Calculated properties

[r2SCAN+rVV10 with HSE06 band edges] R-3c Al2O3(0001) on P63/mmc WSe2(0001): Ev(Al2O3) - Ev(WSe2) = -2.68 eV, Ec(Al2O3) - Ec(WSe2) = 4.11 eV
[r2SCAN+rVV10 with HSE06 band edges] BaCu2S2(001) (Pnma) on top of InGaAs2(100) (P-4m2) [zincblende (110)]: Ev(BaCu2S2) - Ev(InGaAs2) = -0.269 eV, Ec(BaCu2S2) - Ec(InGaAs2) = 1.20 eV